Simulation summary

Calculations on cubic GaSb ((001) in-plane biaxial strain of -2%) with SevenNet-l3i5 (machine-learned potential) yield an energy relative to the unstrained cell of 3.396 meV/atom and a mean in-plane stress, positive in tension of -0.949 GPa.
Calculations on ordered Hg0.5Zn0.5S (space group P63mc, no. 186) with Stillinger-Weber (force field) yield a lowest optical phonon at the zone centre (negative if imaginary) of 39.07 cm⁻¹.
Calculations on beta-Pb3P2O8 (space group R-3m, no. 166) with LDA yield a formation energy of -2.17 eV/atom. As measured, Pb3P2O8 (C2/c) has a formation enthalpy of -620.3 kcal/mol, or -2.069 eV/atom (single crystal, 298 K).
With GGA-PBEsol, we obtain for Mg5 O6 Zn1 (space group C2/m, no. 12) (under +4.5% shear between [001] and [010]) a calculated band gap of 3.52 eV.
With LDA (VWN), we obtain for Ag1 Au1 In1 (space group R3m, no. 160) a density of states within about 0.2 eV of the Fermi level of 0.349 states/eV per atom.
With GGA-PBE, we obtain for LiBiO3 (space group R-3c) (remark: doubtful: it includes the strain energy of another functional's geometry) a formation energy of -1.11 eV/atom.
With GGA-PBEsol, we obtain for Cr1 O3 Sn1 (space group R3, no. 146) (remark: not the ground state) a magnetic moment of 0.00 μB/atom.
With HSEsol, we obtain for a nanosheet of Te2 W1 (under an in-plane biaxial strain of -0.5%) (remark: doubtful: the step to a band edge, which was taken from another method's bands, may not hold here) a calculated smallest direct gap of 1.810 eV.
Calculations on ordered Sn0.5Si0.5O2 (space group C2, no. 5) with LDA yield an electron effective mass of 0.62 m_e.
With GGA-PBEsol, we obtain for InBiS2 (space group P-6m2) (at 3 GPa) a volume of 25.5 Å³/atom.
Calculations on YGa2N3 (space group C2/c) with mBJ (remark: doubtful) yield a hole mass (harmonic mean over directions) of 1.189 m_e.
Calculations on Co6 Ge5 Si1 Ti1 (space group P6mm, no. 183) (-1.5% uniaxial strain parallel to [0001]) with LDA yield a density of states within about 0.4 eV of the Fermi level of 0.756 states/eV per atom and a largest spin moment on one atom of 0.000 μB.
With GFN1-xTB (tight binding), we obtain for C1 Ge1 Si10 (space group Cm, no. 8) (under +2.25% shear between [010] and [001]) an energy relative to the unstrained cell of 1.164 meV/atom and a shear stress of 0.813 GPa.
With GGA-PBE, we obtain for ordered Ga0.75In0.25N (space group Amm2, no. 38) a hole mass (harmonic mean over directions) of 0.268 m_e.
Calculations on ordered Ga0.5Al0.5P (space group P3m1, no. 156) with GGA-PBE yield a density of 3.157 g/cm³, a mean distance to the nearest neighbour of 2.381 Å, a lattice constant a of 3.884 Å, a lattice constant c of 6.389 Å and a mean distance from the P site to its 4 nearest neighbours of 2.384 Å.
Calculations on C4 Si3 Ti1 (space group P-4m2, no. 115) with LDA yield a calculated band gap of 1.03 eV.
Calculations on Bi1 Fe3 Ga1 Mn3 (space group P-6m2, no. 187) (uniaxial ε_[0001] = -3%, ε⊥ = 0) with GGA-PBE yield a magnetic moment of 1.39 μB/atom.
With GGA-PBEsol, we obtain for Ag1 P2 Y1 Zn1 (space group P3m1, no. 156) (remark: without LO-TO splitting) a highest zone-center phonon of 303 cm-1.
Calculations on γ′-Ni3Ga with LDA yield a density of states within about 0.2 eV of the Fermi level of 1.075 states/eV per atom, a mean Fermi velocity of 2.118 10⁵ m/s, a spin polarisation near the Fermi level of -33.87 % and a largest spin moment on one atom of 0.243 μB.
With GGA-PBEsol, we obtain for KBaHfNbO6 (space group F-43m) a lowest optical phonon at the zone centre (negative if imaginary) of 116.5 cm⁻¹, a mean electronic relative permittivity of 5.204, a long-wavelength refractive index (mean over directions) of 2.281 and a birefringence (extraordinary less ordinary index) of 0.000.
With LDA, we obtain for GePbCSn (space group R3m) a formation energy of 0.86 eV/atom.
Calculations on ordered WGe0.5Si1.5 (space group Cmmm, no. 65) with PET-OMAD-S (machine-learned potential) yield a bulk modulus of 208 GPa.
With PET-MAD-S 1.6 (machine-learned potential), we obtain for Al1 N4 Y3 (space group I4/mmm, no. 139) (Immm ordered phase, 50% dissimilar pairs) a formation energy of -1.64 eV/atom.
Calculations on S1 Te5 Zn6 (space group Cm, no. 8) with PET-OMat-S (machine-learned potential) yield a formation energy of -0.50 eV/atom.